NaGe2N3 (Cmc21) by DFT-r2SCAN -> net magnetic moment 0.00 μB per atom
SnSbTe3 (P21/m) by r2SCAN+rVV10 -> density 6.37 g/cm³, energy above competing phases 8 meV/atom, cohesive energy 2.90 eV/atom, states at Fermi level 0.47 per eV per atom
ReCo7Pd24 (Pm-3m) by DFT-r2SCAN -> net magnetic moment 0.73 μB per atom
Fe13Pt3 (Pm-3m) by DFT-r2SCAN -> net magnetic moment 2.44 μB per atom
Zn₃Mo₂O₉ (P2₁/m) by DFT-r2SCAN -> formation energy -1.93 eV per atom
BiZr4Te3 (P-6m2) by r2SCAN+D4 -> shear modulus 63 GPa, Young's modulus 155 GPa
gamma-TaON, Liᵢ by the study of a defect (r2SCAN, against HSE06's band edges) -> defect's formation energy in mid-gap, under the growth that favours it -0.53 eV, interstitial's formation energy in mid-gap, from its element -2.50 eV
tetragonal Zn₂TiO₄, Beᵢ by r2SCAN, against HSE06's band edges -> defect's deepest level, from the nearer band edge 0.76 eV
Ge₃Te₂S (P-3m1) by the study of doping limits (r2SCAN+rVV10, against HSE06's band edges) -> n-type doping limit below the conduction-band bottom 0.68 eV, p-type doping limit above the valence-band top -0.69 eV
Ag₂AlBSe₄ (I-4) by derived from a search for surface states (r2SCAN+rVV10) -> share of the crystal's semilocal gap that the face keeps 100 %
HfNbN2 (P4/mmm) by r2SCAN+rVV10 -> bulk modulus 306 GPa
Ca₄SiN₄ (P2₁/c), (100) surface plane by DFT-r2SCAN -> surface energy 1.24 J/m²